DFT results

crystal & system & theory & remark & result \\
\hline
am-InGaZnO$_4$ & O atom (bonded to 1 In, 1 Ga and 1 Zn; 3.15 Å from the defect) at an O vacancy (charge +2; the missing O was bonded to 2 Ga and 1 Zn; nearest metals Ga at 2.3 Å, Zn at 2.4 Å, Ga at 2.4 Å, Ga at 3.1 Å and In at 3.5 Å) & HSE06 on r2SCAN geometries & such values missed their lab check; a learned potential made the glass & C_Q (e²qQ/h) of ¹⁷O 4.59 MHz \\
low quartz (silicon dioxide) & substitutional As impurity at the Si site (AsSi), q = 0, S = 1/2, approximately C2 symmetry & r2SCAN on HSE06 geometries & this charge is never the stable one & total spin population on the As atoms 0.39 electrons; total spin population on the O atoms 0.60 electrons; total spin population on the Si atoms 0.01 electrons \\